Calculated properties

decomposition of surface-bound RuHF4 to surface-bound RuF4 and hydrogen adatom on Ru(0001) / rev-vdW-DF2 (remark: this method puts whole depositions too far uphill) / reaction energy (each species adsorbed separately): -0.36 eV
ligand exchange reaction [Ni(H<sub>2</sub>O)<sub>6</sub>]²⁺ + C<sub>2</sub>H<sub>3</sub>N<sub>3</sub> → [Ni(C<sub>2</sub>H<sub>3</sub>N<sub>3</sub>)(H<sub>2</sub>O)<sub>5</sub>]²⁺ + H<sub>2</sub>O in water, ligand, in any protonation state: 1,2,4-triazole / ωB97M-V/SMD//B3LYP-D4 with 12 explicit outer waters (remark: this method missed its lab check; the method's mean absolute error on like measurements is 1.8 log units) / log10 of the binding constant at 25 °C: 4.0 / standard Gibbs energy of reaction at 25 °C: -22.8 kJ/mol
extra Al atom in PSG with P:Si = 1:8, charge 0, mean over cells / r2SCAN meta-GGA (remark: not checked against measurements; the glass is a bond-switching model; a saddle is unconfirmed; charge or spin leaves the guest in some cells; a lower path may be missing) / barrier to migrate 10 Å from its lowest site: 6.27 eV
α-cristobalite SiO2(101) with 4.9 single silanols per nm², band of the O-H stretch of hydrogen-bonded OH bonded to Si (one mode per cell) at the reacting site after the step O-MoCl4* + H2O → O-MoCl3(OH)* + HCl (earlier: MoCl5 binds at O-H and loses Cl as HCl), 1.6 nm² cell / DFT (PBEsol) (remark: not checked against measurements; the product may have lower forms) / infrared intensity (per cell, field normal to the surface): 200 km/mol
amorphous Al<sub>2</sub>O<sub>3</sub> with 7.2 OH per 100 Å² of surface, reaction O-[C3H9Si]* + AlMe3 → O-AlMe2* + [C3H9Si]Me (AlMe3 = trimethylaluminium) at a full inhibitor layer of (dimethylamino)trimethylsilane (bound by SiMe3(NMe2) + H* → SiC3H9* + C2H7N; 2.7 per nm²), less one molecule per cell,, 1.11 nm² cell, gas at 10 Pa / transition-state theory on HSE06-D3(BJ)//r2SCAN+rVV10 (remark: not checked against measurements; from a constrained structure, not a true saddle; one patch of a glass that a learned potential made; the slab has a lower form; with estimated vibrations) / log10 of the rate constant of the reaction from the adsorbed state in s⁻¹ (250 °C): -7.1
amorphous InGaZnO<sub>4</sub> quenched at 270 K/ps, Zn atom (bonded to 3 O; to 4 O without the defect; 2.16 Å from the defect) at an O vacancy (charge 0; the missing O was bonded to 1 In, 1 Ga and 2 Zn; nearest metals Ga at 1.5 Å, In at 1.9 Å, Zn at 2.2 Å, Zn at 2.5 Å and In at 3.5 Å) / r2SCAN meta-GGA (remark: such values missed their lab check; a learned potential made the glass) / quadrupole coupling C_Q of ⁶⁷Zn: 43.8 MHz / field-gradient asymmetry η: 0.70
the gas-phase reaction AlH2(MeCp) → AlH2 + MeCp / r2SCAN+rVV10//PBE0-D3(BJ) (remark: not checked against measurements) / reaction enthalpy at 298 K: 320.5 kJ/mol
Pca2_1 ZrO<sub>2</sub> (011) slab in vacuum (8 cation layers), polar axis c, with 4 H2O taken up on each face per 38 Å² cell / one-shot HSE06 on r2SCAN+rVV10 orbitals and geometries (remark: not checked against measurements) / energy of the crystal that it was cut from relative to the bulk monoclinic (P21/c) phase: 62.4 meV per cation
β-Si<sub>3</sub>N<sub>4</sub>(0001) with mixed NH<sub>2</sub> (6.0 per nm²) and NH (6.0 per nm²) termination, reaction N-H* + SiMe3Cl → N-SiMe2Cl* + CH4 (first ligand exchange), 1.50 nm² cell / transition-state theory on RPBE//r2SCAN+rVV10 (remark: r2SCAN+rVV10 missed its lab check on barriers; a higher saddle may lie on the way) / log10 of the rate of crossing the barrier in s⁻¹ (from the gas at 1 Torr, per free site, 100 °C): -40.8 / log10 of the rate of crossing the barrier in s⁻¹ (from the gas at 1 Torr, per free site, 200 °C): -32.3 / log10 of the rate of crossing the barrier in s⁻¹ (from the gas at 1 Torr, per free site, 300 °C): -26.7 / log10 of the rate of crossing the barrier in s⁻¹ (from the gas at 1 Torr, per free site, 400 °C): -22.8
orthorhombic Li<sub>2</sub>La<sub>2</sub>Ge<sub>3</sub> in Cmcm, r2SCAN structure, axes a < c < b / DFT (PBEsol) / mean Fermi velocity: 3.99 ×10⁵ m/s
H adsorbed on clean Cu(110), coverage 16.7 nm⁻², removal of one surface atom as Cu(g), 0.72 nm² cell / r2SCAN+rVV10 (remark: not checked against measurements; a rebuilt layer, which a real surface needn't reach; an upper bound) / removal energy (at the easiest site found, with any ligands taken from the surface): 4.21 eV
orthorhombic LuNiC<sub>2</sub> in Amm2 / r2SCAN + spin-orbit coupling (remark: not checked against measurements; the lattice has imaginary phonons at 295 K in one or more functionals) / ballistic conductance per area (across the (001) plane): 0.172 ×10¹⁵ S/m² / ballistic conductance per area (across the (100) plane): 0.584 ×10¹⁵ S/m² / ballistic conductance per area (across the (010) plane): 0.265 ×10¹⁵ S/m² / ballistic conductance per area (across the (110) plane): 0.469 ×10¹⁵ S/m² / ballistic conductance per area (across the (101) plane): 0.510 ×10¹⁵ S/m² / ballistic conductance per area (across the (011) plane): 0.236 ×10¹⁵ S/m²
CoH(PF<sub>3</sub>)<sub>4</sub>* + H* → Co(PF<sub>3</sub>)<sub>4</sub>* + H<sub>2</sub>* on CoAl(110) (Al/Co termination) / r2SCAN+rVV10//rev-vdW-DF2 (remark: this method puts whole depositions too far uphill; the slab's lower magnetic state isn't used) / reaction energy (each species adsorbed separately): -0.57 eV
O monovacancy near the interface of Al<sub>2</sub>O<sub>3</sub>-capped, As-terminated In<sub>0.5</sub>Ga<sub>0.5</sub>As(001), 1.0 Å into the amorphous Al2O3 from interface 1, the upper As-terminated (001) face of In0.5Ga0.5As against Al2O3, at a site bonded to 3 Al, Fermi level at the VBM of In0.5Ga0.5As, against O2 molecules / HSE06 hybrid DFT (remark: one site in one model; includes a wider rearrangement of the stack; not converged with the cell's size; not checked against measurements) / formation energy (charge 0): 4.76 eV
beta-Ga2O3 in C2/m, C on O's site, charge +1, spin 1/2, on the O site with 3 Ga at a mean 1.87 Å, about Cs symmetry, nucleus: Ga with 5 O at 1.91 to 2.10 Å and 1 C at 2.27 Å, 2.27 Å from the atom with the most spin / DD-PBE0 on HSE06 geometries (remark: this charge is never the stable one; the sign means little, as η is near 1) / quadrupole coupling eQVzz/h of ⁶⁹Ga: 11.8 MHz
the gas-phase reaction Hf(CH3)2Cp2 + cyclo[NHSiH2NHSiH2] → Hf(cyclo[NSiH2NHSiH2])(CH3)Cp2 + CH4, second reactant: a molecular model of a silazane ring of two Si; surface modeled: silicon nitride / PW6B95-D3(BJ)//ωB97X-D3(BJ) (remark: not checked against measurements; a structure keeps a stray imaginary mode) / activation enthalpy at 298 K (from separated reactants, singlet path): 36.0 kJ/mol
the gas-phase reaction IrCp(CO)(N2) → IrCp(CO) + N2 / CCSD(T)//PBE0-D3(BJ) (remark: not checked against measurements; a ground state's spin is unsure) / bond dissociation enthalpy at 298 K: 130.8 kJ/mol
amorphous hydrogenated silicon with 10 at.% hydrogen content (simulated as H<sub>12</sub>Si<sub>108</sub>), one CO molecule, at one cell's bottleneck, in a ring of 16 Si atoms, centred 1.37 Å from the nearest atom of the undisturbed glass, closest contact C to H 1.89 Å, at the transition state / r2SCAN+rVV10 (remark: a learned potential made the glass; for the intact gas, which may also react with the glass) / harmonic wavenumber of the guest with the glass held still (highest mode): 2080 cm-1 / harmonic wavenumber of the guest with the glass held still (2nd highest mode): 290 cm-1 / harmonic wavenumber of the guest with the glass held still (3rd highest mode): 220 cm-1 / harmonic wavenumber of the guest with the glass held still (4th highest mode): 190 cm-1 / harmonic wavenumber of the guest with the glass held still (5th highest mode): 160 cm-1
aqueous cleavage of the Si-O bond of SiF2-O in the ring SiF2O(SiH2O)2 (a cluster model of strained SiO2) by HF with H3O⁺, 3 further explicit waters, etchant at 1 mol/L, its parts already together, associative path / PBE0-D3(BJ)/SMD//B3LYP-D4 (remark: this method missed its lab check; the change with temperature is unreliable) / log10 of the Eyring rate per bond in s⁻¹ (80 °C, 1 mol/L of preassociated etchant): 1.3
Si(100)-(2×1) with every dimer capped by one OH and one H, the OH groups aligned on one side of the row, Cl atom (in Cl3Hf; bonded to Hf; one of 3 alike) of the adsorbed product of the step O-H* + HfCl4 → O-HfCl3* + HCl, coverage 0.85 per nm² / PBEsol ΔSCF on r2SCAN+rVV10 geometries (remark: its lab check passed, but had no case like this; the product may have lower forms) / core-level Cl 2p3/2 binding energy (from the vacuum level of the adsorbate-free surface, calibrated to one measured line): 203.60 eV
H interstitial in amorphous In<sub>2</sub>O<sub>3</sub>, 180-atom sample no. 4 / HSE06 (relaxed in HSE06) + transition-state theory with r2SCAN prefactors (remark: a learned potential made the glass; the activation energy is too high, to judge by measurements) / log10 of the defect's diffusivity in cm²/s (charge +1, at 100 °C): -18.1 / log10 of the defect's diffusivity in cm²/s (charge +1, at 200 °C): -14.5 / log10 of the defect's diffusivity in cm²/s (charge +1, at 300 °C): -12.2 / log10 of the defect's diffusivity in cm²/s (charge +1, at 400 °C): -10.5
wurtzite-structure GaN with 50% of its cation sites occupied by Sc, (0001) film at -3% biaxial strain, one quasi-random Ga24Sc24N48 cell, single domain / r2SCAN+rVV10 / clamped-ion piezoelectric constant e33: -1.00 C/m² / internal-strain part of the piezoelectric constant e33: 2.37 C/m² / clamped-ion elastic constant C33: 348 GPa
the reaction cyclo[C(CH)CHCHCHCHCH]* + O* → cyclo[C(C)CHCHCHCHCH]* + OH* on Mo(110) / optB88-vdW//rev-vdW-DF2 (remark: not checked against measurements) / reaction energy (each species adsorbed separately): 0.87 eV
2H-molybdenum ditelluride, B substituting for Te / r2SCAN+rVV10 with HSE06 band edges / zero phonon line (electron capture at charge 0): 0.75 eV / relaxation energy (electron capture at charge 0): 0.10 eV / mean phonon energy (electron capture at charge 0): 38 meV / lower bound on the Huang Rhys factor (electron capture at charge 0): 2.7 / classical barrier to nonradiative capture (electron capture at charge 0): 0.98 eV / emission width at 300 K (electron capture at charge 0): 0.19 eV